## AlB2-type zirconium diboride (space group P6/mmm), Sb dopant on a Zr site, 6.25% Sb doping
DFT-PBEsol results
density of electronic states g(E) within roughly 0.4 eV on either side of the Fermi level: 0.115 states/eV per atom

## Zn$_4$PtY$_5$ (space group P4/mmm)
hybrid DFT (HSE06) results
remark: doubtful: it includes the strain energy of another functional's geometry
ΔH$_f$: -0.60 eV per atom

## B$_2$S$_2$O$_9$ (space group C2), 2D sheet, 2-layer
DFT (LDA) results
conduction band minimum below the vacuum level: 1.61 eV

## Cr$_2$MgTe$_4$ (space group Fd-3m), neutral Cu at an interstitial site, 28 atoms per supercell, pure elements as reference
DFT-PBEsol results
E$_f$: 0.73 eV